1. cubic Y2O3 (Ia-3), Bi on Y's site, charge -1, spin 1/2, on the Y site with 6 O at a mean 2.28 Å, about C3 symmetry, nucleus: Y with 6 O at 2.24 to 2.34 Å, 3.74 Å from the atom with the most spin, mean of 3 alike: DD-PBE0 on HSE06 geometries (remark: this charge is never the stable one) Voronoi atomic spin population ρ 0.028 electrons
2. 4H-carborundum, sulfur atom occupying a carbon lattice site paired with a vanadium atom occupying a silicon lattice site, 4H polytype, charge 0, spin 3/2, on the quasi-cubic site of C and the quasi-cubic site of Si, about Cs symmetry, nucleus: Si with 4 C at 1.81 to 1.91 Å, 3.2 Å from the atom with the most spin, mean of 2 alike: DD-PBE0 on HSE06 geometries Voronoi atomic spin population ρ 0.029 electrons
3. monoclinic hafnium(IV) oxide (No. 14), (La_Hf–W_Hf) defect complex, charge -2, spin 3/2, about C1 symmetry, nucleus: Hf with 7 O at 2.01 to 2.25 Å, 3.87 Å from the atom with the most spin: DD-PBE0 on HSE06 geometries Voronoi atomic spin population ρ 0.028 electrons
4. hexagonal lanthanum sesquioxide (No. 164), (Zr_La–O_i) defect complex, charge 0, spin 1/2, about Cs symmetry, nucleus: La with 8 O at 2.38 to 2.98 Å, 2.98 Å from the atom with the most spin, mean of 2 alike: DD-PBE0 on HSE06 geometries (remark: this charge is never the stable one) Voronoi atomic spin population ρ -0.008 electrons
5. zinc blende gallium monoarsenide, Cr_Ga center, charge 0, spin 3/2, about C3v symmetry, nucleus: As with 4 Ga at 2.45 Å, 6.25 Å from the atom with the most spin, mean of 3 alike: DFT-HSE06 Voronoi atomic spin population ρ -0.001 electrons, local s-channel spin population (PAW-sphere projection) 0.001 electrons, Np↑ − Np↓ in the atom's PAW sphere -0.002 electrons
6. ordered Hf0.5Zr0.5O2 (No. 7), (La_Hf–v_O) defect complex, polar orthorhombic phase, Hf and Zr in alternate (001) planes, charge +2, spin 1/2, on the O site with 2 Hf and 1 Zr at a mean 2.11 Å, about C1 symmetry, nucleus: La with 8 O at 2.28 to 3.24 Å, part of the defect, 4.7 Å from the atom with the most spin: r²SCAN on HSE06 geometries (remark: the defect's images may have set the spin's place) Voronoi atomic spin population ρ 0.012 electrons
7. zinc blende Si0.5Ge0.5 (No. 216), W_i center, an ordered alloy, charge +1, spin 1/2, about C3v symmetry, nucleus: Si with 4 Ge at 2.39 to 2.41 Å, 4.6 Å from the atom with the most spin, mean of 6 alike: DFT-HSE06 (remark: sensitive to the k-mesh) Voronoi atomic spin population ρ 0.001 electrons, Np↑ − Np↓ in the atom's PAW sphere -0.002 electrons, integrated d spin density inside the atomic PAW sphere 0.001 electrons
8. w-aluminium nitride, (Y_Al–Zn_Al) defect complex, charge 0, spin 1/2, about Cs symmetry, nucleus: Al with 4 N at 1.85 to 1.91 Å, 3.38 Å from the atom with the most spin, mean of 2 alike: DD-PBE0 on HSE06 geometries Voronoi atomic spin population ρ -0.002 electrons
9. m-zirconium(IV) oxide, (C_O–Ta_Zr) defect complex, charge 0, spin 1/2, on the O site with 4 Zr at a mean 2.21 Å, about C1 symmetry, nucleus: C with 1 Ta at 2.04 Å and 3 Zr at 2.25 to 2.35 Å, part of the defect and with the most spin: r²SCAN on HSE06 geometries (remark: this charge is never the stable one) Voronoi atomic spin population ρ 0.679 electrons
10. diamond cubic elemental silicon (No. 227), (Au_Si–Cr_i) defect complex, charge 0, spin 3/2, about C3v symmetry, nucleus: Si with 4 Si at 2.32 to 2.42 Å and 1 Cr at 2.51 Å, 2.51 Å from the atom with the most spin, mean of 3 alike: DD-PBE0 on HSE06 geometries (remark: may be spin-contaminated; sensitive to the k-mesh) Voronoi atomic spin population ρ 0.081 electrons
11. α-germanium, Cu_Ge center, at the measured lattice, charge -1, spin 1, about C3v symmetry, nucleus: Ge with 1 Cu at 2.35 Å and 3 Ge at 2.44 to 2.46 Å, 2.35 Å from the atom with the most spin, mean of 3 alike: DFT-HSE06 (remark: the ground state is unsure; probably depends on the cell's size; sensitive to the k-mesh) Voronoi atomic spin population ρ 0.183 electrons, local s-channel spin population (PAW-sphere projection) 0.020 electrons, Np↑ − Np↓ in the atom's PAW sphere 0.096 electrons, integrated d spin density inside the atomic PAW sphere 0.003 electrons
12. hexagonal gallium mononitride, Ru_Ga center, charge 0, spin 1/2, about Cs symmetry, nucleus: Ru with 4 N at 2.00 to 2.04 Å, part of the defect and with the most spin: PBEsol on HSE06 geometries Voronoi atomic spin population ρ 0.603 electrons